Pt3Si [P4/nmm], (001) surface
functional: r2SCAN
remark: on the second side of (001), with the saddle 0.21 eV below the gas
dissociative adsorption barrier of gas-phase H₂O (r2SCAN): 0.00 eV

ordered Ge₃Ir₂Te₁.₅Se₁.₅ [R3̄]
functional: r2SCAN+rVV10
theoretical density: 8.90 g/cc
energy above the convex hull of competing phases: 18 meV/atom
cohesive energy per atom: 4.81 eV/atom

AlSbO₄ [Pna2₁]
functional: r2SCAN+rVV10
magnetic moment: 0.00 μB/atom

(121̄) ZnIn₁₀Al₈SiP₂₀ surface [P1]
functional: r2SCAN+rVV10
surface formation energy: 1.00 J m⁻²

In₂Se₅ [P2₁2₁2₁]
functional: r2SCAN+D4
mean surface energy of the equilibrium morphology: 0.27 J m⁻²
proportion of the equilibrium particle surface occupied by the dominant facet type: 50 %
flatness of the Wulff polyhedron: 1.93
elongation of the Wulff shape: 1.22
formation energy E_f of 5 nm NPs: -0.388 eV/atom

CaLaAlSiN₄ [P2₁]
functional: PBEsol, at the ground state's structure
predicted Ce³⁺ 5d level position below the host CBM: 0.54 eV

Ru₃Ga [C2/m]
functional: r2SCAN
compression modulus: 269 GPa

BiRhSe [P2₁3]
functional: r2SCAN+rVV10
atomic volume: 21.0 Å3/atom

Li₄C₃ [C2/m]
functional: HSE06
theoretical E_gap: 0.94 eV

Hf3MoN6 [Ia-3]
functional: r2SCAN
rigidity modulus: 126 GPa
elastic modulus (E): 322 GPa

Ti5AlGeSi8 [Amm2]
functional: r2SCAN
atomic volume: 14.5 Å3/atom

(101̄0) TlScHf₂N₂ surface [P6₃/mmc]
functional: LDA
workfunction: 3.78 eV